When the Sr₂Pd₂Ga(100) surface in No. 71 (6.5 Å film) is calculated with r2SCAN, the computed band gap is 0.0 eV.
We ran PBEsol on a Hᵢ× center in ordered Zr₀.₈₇₅Ti₀.₁₂₅N in No. 123 (32-atom cell, from the pure elements) and found that its defect formation energy is 1.4 eV.
When Mg₄La₂PtAg in No. 38 is calculated with PET-OMAD-S (machine-learned potential), the energy of formation is -0.4 eV per atom.
We ran r2SCAN on PtV₂Se₆ in No. 12 (remark: doubtful: it includes the strain energy of another functional's geometry) and found that its energy of formation is -0.7 eV per atom.